First-principles data

With DD-r2SCANH, we obtain for AlSiCN (space group P3m1, trigonal) a smallest vertical gap relative to the band gap Eg, both from DD-r2SCANH of 0.85 eV.

With G0W0 with spin-orbit coupling, we obtain for Sr7Mg5Cd12As16 (space group P-3m1, trigonal) a theoretical band gap of 1.16 eV.

Calculations on PtVO4 (space group I41md, tetragonal) with r2SCAN yield a highest magnetic moment on any atom of 0.83 μ_B, a magnetization of 0.00 T and a min(E_non-FM) − EFM of -6 meV per magnetic atom.

Calculations on BiGe7O15F (space group P1) (no spin) with HSE06 yield a ΔEf of -1.64 eV/atom.

With r2SCAN, we obtain for a TiTa3O6(10-11) slab (space group R-3, rhombohedral) an IP of 4.38 eV.

Calculations on Zr6Os4Hg3 (space group I4/mmm) with r2SCAN yield a magnetic moment per atom of 0.00 μB/atom.

With r2SCAN+rVV10, we obtain for WTe3O12 (space group P21, monoclinic) (spin-paired calculation) a ΔEf of -1.31 eV/atom.

With HSE06, we obtain for LiBiO3 (space group R-3) a theoretical band gap of 2.66 eV. Experiment gives LiBiO3 (Pccn) an optical gap of 1.7 eV (diffuse reflectance).

With r2SCAN, we obtain for the (111) surface of LuNiSi2 (space group Cmcm) (no spin) an E_vac − EF of 4.04 eV.

Calculations on ZnIn2SnP4 (space group I-42m, tetragonal) with a learned potential, on slabs that it relaxed and DFT didn't yield a Wulff-averaged surface energy from slabs optimized by a machine learning interatomic potential without DFT relaxation of 0.96 J/m2, an area fraction of the dominant facet family in the Wulff shape (MLIP-relaxed slabs, no DFT relaxation) of 43 %, a flatness of the Wulff construction from slabs optimized with a machine-learned interatomic potential and not with DFT of 1, a Wulff shape elongation (MLIP-relaxed slabs, no DFT relaxation) of 1.03 and a sphericity Ψ of the Wulff construction from slabs optimized with a machine-learned interatomic potential and not with DFT of 0.95.

With r2SCAN+rVV10, we obtain for a Na7Mg8CdOF23(010) slab (space group Pm, monoclinic) (alt. termination) a γ_surf of 0.77 J/m2.

Calculations on RbH3C4O4Cl4 (space group P-1) with HSE06+D3 yield a ΔEf of -0.85 eV/atom.